Calculated properties

When Gd3AlO6 (Cmc21) is calculated with PBE+U, the net magnetic moment μ is 2.1 μB per atom.